First-principles data

Calculations on a C atom occupying a N lattice site (CN) in dicalcium nitride (Ca2N) (R-3m) (1 of 16 replaced) with DFT (LDA) yield a ΔE_sub of 4.30 eV.
Calculations on a Si atom occupying an Al lattice site (SiAl) in Hf4AlGe7 (C2) (1 of 4 replaced) with r2SCAN+SOC (remark: doubtful: it includes the strain energy of another functional's geometry) yield a ΔE_sub of 0.23 eV.
Calculations on Li substituting for Mg (12-fold site) in Mg8LaZn4 (C2/m) (1 in 16) with PET-OMat-S (machine-learned potential) yield a ΔE_sub of -0.17 eV.
With r2SCAN+rVV10, we obtain for a Bi atom occupying a Pt lattice site (BiPt) in PtTeCl2 (P2_1/m) (1 of 8 replaced) a ΔE_sub of 0.27 eV.
Calculations on an Al atom occupying a Cd lattice site (AlCd) in cinnabar-phase cadmium telluride (1 of 12 replaced) with DFT (r2SCAN) (remark: doubtful) yield a ΔE_sub of 1.04 eV.
With DFT-PBEsol, we obtain for an Ag atom occupying an Au lattice site (AgAu) (6-fold site) in Au3Sb2 (P2_1/c) (1 of 18 replaced) a ΔE_sub of 0.46 eV.
Calculations on a Ge atom occupying a Ti lattice site (GeTi) in cubic titanium disulfide (Fd-3m) (1 of 16 replaced) with hybrid DFT (HSE06) (remark: doubtful: it includes the strain energy of another functional's geometry) yield a ΔE_sub of 4.15 eV.
Calculations on Sr substituting for Ba (6-fold site) in Ba2TiO4 (P21/c) (1 in 8) with hybrid DFT (HSE06) yield a ΔE_sub of 0.09 eV.